DFT results

| Compound | Space group | System | Functional | Result |
|---|---|---|---|---|
| Sc2SnC | P63/mmc | - | r²SCAN | average 700–1350 nm optical absorption per particle volume for a small spherical nanoparticle in water 4.9 μm² per μm³; average 400–700 nm optical absorption per particle volume for a small spherical nanoparticle in water 18.0 μm² per μm³ |
| orthorhombic Na$_{2}$NiP$_{2}$ | Cmcm | - | r2SCAN+rVV10 | volume per atom 18.9 Å3/atom |
| tetragonal Ba$_{3}$Bi$_{5}$Sb$_{4}$ | P4/mmm | - | r2SCAN+rVV10 | formation energy -0.54 eV/atom |
| monoclinic Ba$_{2}$AcN$_{2}$Cl | Cm | - | r2SCAN+rVV10 | calculated E$_{g}$ 0.87 eV |
| monoclinic CaTiGeO$_{5}$ | Cc | - | r²SCAN | mass density 4.12 g/cm³; energy above the convex hull of competing phases -16 meV atom⁻¹; atomisation energy per atom 5.97 eV/atom |
| rhombohedral Li$_{2}$Ca$_{3}$Ge$_{2}$Te$_{6}$ | R$\bar{3}$m | - | r2SCAN+rVV10 | energy above the convex hull of competing phases 68 meV atom⁻¹ |
| CeCdN2 | R-3m | - | r²SCAN | formation energy -0.75 eV/atom |
| K5Te3 | I4/m | - | r2SCAN+rVV10, averaged at 300 K | average effective mass of holes 4.28 m₀ |
| PbLaO2Cl | Cmcm | - | HSE | calculated E$_{g}$ 4.04 eV |
| rhombohedral PbBi$_{2}$HgTe$_{4}$ | R$\bar{3}$m | - | r2SCAN+rVV10 | magnetization M 0.00 μB/atom |
| orthorhombic LaSb$_{2}$Te | Cmcm | - | r²SCAN | formation energy -0.92 eV/atom |
| Tl2I3Br | I4mm | - | r2SCAN+rVV10 | mass density 6.01 g/cm³; energy above the convex hull of competing phases 31 meV atom⁻¹; atomisation energy per atom 2.30 eV/atom |
| orthorhombic Sr$_{2}$YH$_{7}$ | Imm2 | - | r2SCAN+rVV10 | volume per atom 12.9 Å3/atom |
| cubic CaPtSi | P2$_{1}$3 | element: Ca | r2SCAN+rVV10 | main component V$_{zz}$ of the calcium EFG tensor 0.83 10²¹ V/m²; EFG asymmetry parameter η at Ca 0.00; quadrupole coupling constant C$_{Q}$ of ⁴³Ca 0.82 MHz; highest ⁴³Ca zero-field quadrupole resonance frequency 0.18 MHz |
| BiNbO4 | C2/c | - | r²SCAN | bulk elastic modulus 138 GPa |
| trigonal LiYCu$_{2}$Sb$_{2}$ | P$\bar{3}$m1 | - | r²SCAN | formation energy -0.62 eV/atom |